r2SCAN+rVV10 run on a free-standing (101) film of 8 cation layers cut from tetragonal (P42/nmc) ZrO2, indexed on a 3.6 × 3.6 × 5.2 Å cell, bare (remark: not checked against measurements) finished: bond length averaged over cation layer 1 as counted from each of the two surfaces = 2.161 angstrom, bond length averaged over cation layer 2 as counted from each of the two surfaces = 2.162 angstrom, bond length averaged over cation layer 3 as counted from each of the two surfaces = 2.160 angstrom, bond length averaged over cation layer 4 as counted from each of the two surfaces = 2.158 angstrom
r2SCAN+rVV10 run on isolated slab with 8 metal-atom layers built from bulk ferroelectric Pca21 Hf₀.₅Zr₀.₅O₂ in the (011) orientation, polar axis c, Hf and Zr in alternate planes, with 1 × (O replaced by N on the positive face and H⁺ added on the negative face) per 37 Å² cell (remark: not checked against measurements) finished: average nearest-neighbour bond length in cation plane 1 starting from the polarisation's positive face = 2.082 angstrom, average nearest-neighbour bond length in cation plane 2 starting from the polarisation's positive face = 2.158 angstrom, average nearest-neighbour bond length in cation plane 3 starting from the polarisation's positive face = 2.147 angstrom, average nearest-neighbour bond length in cation plane 4 starting from the polarisation's positive face = 2.138 angstrom, average nearest-neighbour bond length in cation plane 5 starting from the polarisation's positive face = 2.139 angstrom, average nearest-neighbour bond length in cation plane 6 starting from the polarisation's positive face = 2.137 angstrom
r2SCAN+rVV10 run on β-Ga₂O₃(100) slab in vacuum (6 cation layers, bulk space group C2/m), indexed on a 12.2 × 3.0 × 5.8 Å cell, 2×1 cell, with 4 HF taken up on each face per 35 Å² cell (remark: not checked against measurements) finished: bond length averaged over cation layer 1 as counted from each of the two surfaces = 1.903 angstrom, bond length averaged over cation layer 2 as counted from each of the two surfaces = 1.930 angstrom, bond length averaged over cation layer 3 as counted from each of the two surfaces = 1.929 angstrom
r2SCAN+rVV10 run on a free-standing (110) film of 6 cation layers cut from rutile (P42/mnm) GeO2, bare (remark: not checked against measurements) finished: bond length averaged over cation layer 1 as counted from each of the two surfaces = 1.871 angstrom, bond length averaged over cation layer 2 as counted from each of the two surfaces = 1.887 angstrom, bond length averaged over cation layer 3 as counted from each of the two surfaces = 1.887 angstrom
r2SCAN+rVV10 run on T-phase (P42/nmc) HfO₂ (112) film with 8 layers of metal ions and vacuum on both sides, indexed on a 3.6 × 3.6 × 5.2 Å cell, with 3 × (O replaced by 2 F) on each face per 36 Å² cell (remark: not checked against measurements; the film left that phase as it relaxed, and what it became depends on the search) finished: bond length averaged over cation layer 1 as counted from each of the two surfaces = 2.043 angstrom, bond length averaged over cation layer 2 as counted from each of the two surfaces = 2.119 angstrom, bond length averaged over cation layer 3 as counted from each of the two surfaces = 2.143 angstrom, bond length averaged over cation layer 4 as counted from each of the two surfaces = 2.102 angstrom
r2SCAN+rVV10 run on unsupported ultrathin film of rutile-phase TiO₂ (P42/mnm) consisting of 3 cation planes parallel to (101), bare (remark: not checked against measurements) finished: bond length averaged over cation layer 1 as counted from each of the two surfaces = 1.884 angstrom, bond length averaged over cation layer 2 as counted from each of the two surfaces = 1.947 angstrom